{"compound": "Na4MgTe2Cl2", "space_group": "I4/mmm", "method": "PET-OMat-S+D3(BJ) (machine-learned potential)", "polycrystalline shear modulus in the Voigt-Reuss-Hill approximation [GPa]": 17.97, "Young's modulus (Voigt–Reuss–Hill average) [GPa]": 45.35, "single-crystal elastic constant C11 [GPa]": 63.23, "single-crystal elastic constant C12 [GPa]": 22.13, "single-crystal elastic constant C13 [GPa]": 15.64, "single-crystal elastic constant C33 [GPa]": 54.21}
{"compound": "CdPbTe₂", "space_group": "R3̄m", "system": "neutral lead on the tellurium site, 28-atom cell", "method": "GGA-PBEsol", "near-Fermi-level density of states (DOS, window half-width ≈ 0.4 eV) [states/eV per atom]": 0.259}
{"compound": "TiZrSi₂", "space_group": "Pmc2₁", "method": "GGA-PBE", "ΔE_f [eV per atom]": -0.82}
{"compound": "(112̄0)-oriented Al₂LiNaS₄ surface", "space_group": "P3m1", "system": "7.7 Å film", "method": "GGA-PBE", "conduction band minimum below the vacuum level [eV]": 3.41}
{"compound": "(100)-oriented gallium antimonide surface", "space_group": "I4̄m2", "system": "16.3 Å film", "method": "GGA-PBEsol", "remark": "doubtful", "E_surf [J/m²]": 0.48}
{"compound": "Nb2O5", "space_group": "Pmmn", "system": "(010) surface, 19.3 Å film", "method": "GGA-PBE", "conduction band minimum below the vacuum level [eV]": 4.63, "expt.": "Nb2O5 (phase not stated): electron affinity 4.33 eV"}
{"compound": "(112̄0)-oriented Sn₃CGe₂ surface", "space_group": "P3m1", "system": "6.1 Å film", "method": "GGA-PBEsol", "E_surf [J/m²]": 0.41}
{"compound": "(101)-oriented L10 FeNi surface", "system": "4.1 Å film", "method": "GGA-PBE", "average nearest-neighbor distance ⟨d_NN⟩ [Å]": 2.419, "film thickness t from the outermost nuclear positions [Å]": 2.029, "shortest interatomic distance [Å]": 2.407}
{"compound": "CdZn₂F₂Br₄", "space_group": "I4/mmm", "method": "LDA", "remark": "doubtful: the cell and its end members may not have kept one structure", "formation energy referenced to the I4/mmm phases of Cd₃F₂Br₄ and Zn₃F₂Br₄ [meV/atom]": -22.52}
{"compound": "Ti4Nb3Al9", "space_group": "P4/mmm", "system": "Mn substituting for Ti (site 2 of 3), 1 in 8", "method": "optB88-vdW", "remark": "doubtful: it includes the strain energy of another functional's geometry", "energy of substitution [eV]": 0.52}
{"compound": "(100)-oriented MoTa₅C₆ surface", "space_group": "C2/m", "system": "14.1 Å film", "method": "PET-OMat-S (machine-learned potential)", "E_surf [J/m²]": 2.73}
{"compound": "SnGe", "space_group": "P6₃/mmc", "method": "PW91", "mean Fermi speed [10⁵ m/s]": 9.196}
{"compound": "VTiSi₄", "space_group": "F222", "method": "GGA-PBE", "remark": "doubtful: it includes the strain energy of another functional's geometry", "ΔE_f [eV per atom]": -0.49}
{"compound": "PdTa2Se5", "system": "sheet", "method": "HSE", "remark": "doubtful: the step to a band edge, which was taken from another method's bands, may not hold here", "calculated electronic gap between occupied and empty levels [eV]": 0.000}
{"compound": "B₄NP₃", "space_group": "Pmm2", "system": "neutral phosphorus vacancy (site 2 of 2), 32-atom cell", "method": "PBE+D3", "maximum site-projected spin moment [μB]": 0.440}
{"compound": "(100)-oriented zirconium titanate surface", "space_group": "I4̄m2", "system": "3.9 Å film", "method": "GGA-PBE", "conduction band minimum below the vacuum level [eV]": 3.64}